Computed values

| crystal | symmetry | case | method | remark | result | lab value |
|---|---|---|---|---|---|---|
| CoNiGeSi | P2_1 | (010) biaxial strain, ε = +3% | PBEsol | - | D(E) averaged from about 0.2 eV below to about 0.2 eV above E_F 0.477 states/eV per atom; strain-induced change in total energy 17.34 meV/atom; average in-plane stress (tensile positive) 7.670 GPa | - |
| SbB2N3 | Fmm2 | keeping the AlB2N3 lattice | rev-vdW-DF2 | - | D(E) averaged from about 0.2 eV below to about 0.2 eV above E_F 0.099 states/eV per atom | - |
| NbAg | P4/mmm | - | rSCAN | - | D(E) averaged from about 0.2 eV below to about 0.2 eV above E_F 0.964 states/eV per atom; ⟨v_F⟩ 5.148 10⁵ m/s | - |
| CoNiB2 | Amm2 | -3% biaxial strain in the (001) plane | LDA | - | D(E) averaged from about 0.2 eV below to about 0.2 eV above E_F 0.481 states/eV per atom; ⟨v_F⟩ 3.592 10⁵ m/s | - |
| hcp Os | - | - | LDA+SOC | doubtful | D(E) averaged from about 0.2 eV below to about 0.2 eV above E_F 0.605 states/eV per atom | - |
| ZrB2 | P6/mmm | keeping the TaB2 lattice | PBEsol | - | D(E) averaged from about 0.2 eV below to about 0.2 eV above E_F 0.099 states/eV per atom | - |
| Ru2RhPt | P3m1 | -3.6% strain along [1-100], no Poisson relaxation | PBE | doubtful: the k-mesh, or the interpolation on it, may be too coarse | D(E) averaged from about 0.2 eV below to about 0.2 eV above E_F 1.147 states/eV per atom | - |
| Mn2ZnAl | P4/mmm | +1.6% uniaxial deformation along [001] | PBEsol | - | D(E) averaged from about 0.2 eV below to about 0.2 eV above E_F 0.686 states/eV per atom; ⟨v_F⟩ 3.768 10⁵ m/s; spin polarisation near the Fermi level -44.72 %; maximum spin magnetic moment on a single atom 2.468 μ_B; strain-induced change in total energy 0.906 meV/atom; uniaxial tensile stress (negative in compression) 1.685 GPa | - |
| ordered In0.5Al0.5P0.5Sb0.5 | Pmm2 | under 0.5 GPa pressure | PBEsol | - | D(E) averaged from about 0.2 eV below to about 0.2 eV above E_F 0.365 states/eV per atom; ⟨v_F⟩ 9.449 10⁵ m/s | - |
| LaAgPb5 | P4/mmm | -0.75% biaxial strain in the (001) plane | r²SCAN | - | D(E) averaged from about 0.2 eV below to about 0.2 eV above E_F 0.429 states/eV per atom | - |
| TiRh | P-6m2 | - | revPBE | - | D(E) averaged from about 0.2 eV below to about 0.2 eV above E_F 1.431 states/eV per atom; ⟨v_F⟩ 2.460 10⁵ m/s | - |
| ThPd | Pnma | +1.5% biaxial strain in the (001) plane | LDA | - | D(E) averaged from about 0.2 eV below to about 0.2 eV above E_F 0.876 states/eV per atom | - |
| CaZn2 | Imma | - | WC | - | D(E) averaged from about 0.2 eV below to about 0.2 eV above E_F 0.500 states/eV per atom | - |
| AuCu3-type LaPd3 | - | - | PBE | doubtful | D(E) averaged from about 0.2 eV below to about 0.2 eV above E_F 0.259 states/eV per atom; ⟨v_F⟩ 7.218 10⁵ m/s | - |
| Al4P3 | R-3m | - | r²SCAN+rVV10 | doubtful | D(E) averaged from about 0.2 eV below to about 0.2 eV above E_F 0.172 states/eV per atom | - |
| bcc Fe | Im-3m | - | PBEsol | - | D(E) averaged from about 0.2 eV below to about 0.2 eV above E_F 0.954 states/eV per atom; ⟨v_F⟩ 4.144 10⁵ m/s; spin polarisation near the Fermi level 44.33 %; maximum spin magnetic moment on a single atom 2.070 μ_B | ordered moment 2.18 μB (for Fe, net of 3d and 4s parts, neutron diffraction) |
| C54 TiSi2 | Fddd | at 6 GPa | PBEsol | - | D(E) averaged from about 0.2 eV below to about 0.2 eV above E_F 0.352 states/eV per atom | - |
| KNaVF6 | F-43m | (001) biaxial strain, ε = +1% | rSCAN | doubtful: the run may have ended in a false, metastable or unconverged electronic or spin state | D(E) averaged from about 0.2 eV below to about 0.2 eV above E_F 0.826 states/eV per atom; spin polarisation near the Fermi level 100 %; maximum spin magnetic moment on a single atom 0.993 μ_B | - |
| ordered As0.5P1.5Ga0.5Al0.5 | P3m1 | - | PBE | - | D(E) averaged from about 0.2 eV below to about 0.2 eV above E_F 0.146 states/eV per atom | - |
| As3Se2S | P-3m1 | - | PBEsol | doubtful | D(E) averaged from about 0.2 eV below to about 0.2 eV above E_F 0.567 states/eV per atom | - |
| V2H | C222 | (100) biaxial strain, ε = -2.4% | r²SCAN | - | D(E) averaged from about 0.2 eV below to about 0.2 eV above E_F 0.610 states/eV per atom; ⟨v_F⟩ 3.430 10⁵ m/s; strain-induced change in total energy 13.18 meV/atom; average in-plane stress (tensile positive) -9.544 GPa | - |
| YAl2Si2 | P-3m1 | - | LDA | - | D(E) averaged from about 0.2 eV below to about 0.2 eV above E_F 0.330 states/eV per atom | - |
| HfWCN | P3m1 | - | PW91 | - | D(E) averaged from about 0.2 eV below to about 0.2 eV above E_F 0.365 states/eV per atom; ⟨v_F⟩ 3.624 10⁵ m/s | - |
| WZrTe4 | P-6m2 | - | rev-vdW-DF2 | - | D(E) averaged from about 0.2 eV below to about 0.2 eV above E_F 0.351 states/eV per atom | - |